Compound  Symmetry  Functional  Remark  Result
CdHfN2  #156  AK13  -  hole mass (harmonic mean over directions) 0.470 m_e
chalcopyrite CdSiAs2  I-42d  DFT-r2SCAN  -  hole mass (harmonic mean over directions) 0.161 m_e; highest zone-centre vibration of the computed cell 385.2 cm⁻¹
Ge4Li4LuPt4Y3  #215  DFT-PBEsol  -  hole mass (harmonic mean over directions) 0.241 m_e; energy of mixing from LiLuPtGe and LiYPtGe in the F-43m structure 0.023 meV/atom
Rb5Cl4I  C2/m  DFT-PBEsol  doubtful  hole mass (harmonic mean over directions) 1.785 m_e